| Compound | Space group | Functional | Compression modulus [GPa] |
|---|---|---|---|
| YAlC | No. 63 | PET-OMat-S (machine-learned potential) | 95 |
| BaPt | No. 166 | PBEsol | 24 |
| Pd2AgAl | No. 123 | PET-OMat-S (machine-learned potential) | 127 |
| In2Al3GaP4Sb2 | No. 8 | PET-OMat-S (machine-learned potential) | 57 |
| KLiSe | No. 187 | SevenNet-0 (machine-learned potential) | 22 |
| Ca2CdIn | No. 123 | PBEsol | 37 |
| CaScSe2 | R-3m | SevenNet-l3i5 (machine-learned potential) | 65 |
| Ge2Sn3 | No. 160 | LDA | 53 |
| KScC2O6 | No. 148 | PBEsol | 48 |
| ThOsH6 | No. 166 | PBEsol+SOC | 110 |
| CaScCu2Ga2 | No. 164 | HSE06 | 66 |
| PdPt2Al3 | P4/mmm | PBEsol | 191 |
| ZnSc2In | No. 63 | PET-OMAD-S (machine-learned potential) | 74 |
| RbK2OCl | No. 127 | r2SCAN | 21 |
| Ti2Pt2PbSi | No. 115 | PET-OMAD-S (machine-learned potential) | 149 |
| AgAl5 | P-3m1 | PET-OMat-S (machine-learned potential) | 76 |
| strontium metaphosphate (SrP2O6) | No. 162 | PET-MAD-S 1.6 (machine-learned potential) | 154 |
| MgZn2Te3 | P-3m1 | PBEsol | 58 |
| Al2B3N4P | No. 44 | PBEsol | 238 |
| Co5As | No. 65 | PBEsol | 218 |
| HfSiC2 | No. 31 | PET-MAD-S 1.6 (machine-learned potential) | 207 |
| MgS2 | No. 58 | PBEsol | 64 |
| Sc3Ti3W2Zn4 | No. 139 | PBEsol | 111 |
| LiCuInAlTe3S | P1 | PBEsol | 44 |
| MoNi2Al | No. 123 | PET-OMAD-S (machine-learned potential) | 204 |
| HfP2 | P4/nmm | HSE06 | 142 |
| La4SnSe2S | No. 139 | PET-OMat-S (machine-learned potential) | 62 |
| CaSn2Te3 | No. 164 | MACE-MPA-0 (machine-learned potential) | 37 |
| Mo2Se3Te | P-6m2 | rVV10 | 47 |
| CuCdAlSe3 | No. 8 | PET-MAD-S 1.6 (machine-learned potential) | 59 |
| PtCu3Ag2 | P-3m1 | MACE-MPA-0 (machine-learned potential) | 127 |
| Mg4PdAl | No. 97 | LDA | 67 |